Relaxed structures from a DFT study of a free-standing 0.46 nm diameter [0001] nanowire of Re (P63/mmc); 5 atoms per repeat

They can include metastable forms, forms that only their symmetry keeps from distorting, and reference structures, such as a clean host or a free molecule. Many lattices were held, and may come from another functional.

A wire (5 Re atoms), relaxed in PBEsol:
5
Lattice="4.462 0 0 0 14.5 0 0 -7.25 12.5574" pbc="T F F"
Re 1 2.491 5.322
Re 1.001 4.836 5.422
Re 3.43 2.451 6.54
Re 3.431 4.774 6.64
Re 1.264 3.573 7.469

A wire (5 Re atoms), relaxed in PBEsol:
5
Lattice="4.462 0 0 0 14.5 0 0 -7.25 12.5574" pbc="T F F"
Re 1.116 2.459 5.382
Re 1.116 4.791 5.382
Re 3.346 2.47 6.568
Re 3.346 4.78 6.568
Re 1.115 3.625 7.495

A wire (5 Re atoms), relaxed in r2SCAN:
5
Lattice="4.462 0 0 0 14.5 0 0 -7.25 12.5574" pbc="T F F"
Re 0.991 2.497 5.317
Re 0.991 4.83 5.418
Re 3.439 2.452 6.545
Re 3.44 4.771 6.645
Re 1.264 3.574 7.468

A wire (5 Re atoms, net moment 1 μB), relaxed in r2SCAN:
5
Lattice="4.462 0 0 0 14.5 0 0 -7.25 12.5574" pbc="T F F"
Re 1.008 2.48 5.334
Re 1.012 4.862 5.432
Re 3.423 2.442 6.543
Re 3.435 4.771 6.628
Re 1.247 3.57 7.457
